K9Ba9Sb8Te (space group R3m), far pair by HSE (remark: doubtful: it includes the strain energy of another functional's geometry) -> energy of the pair relative to the two isolated defects 0.050 eV
SrHf14Si9 (space group Cm, monoclinic), closely spaced dopants by GGA-PBEsol (remark: doubtful) -> energy of the pair relative to the two isolated defects -0.422 eV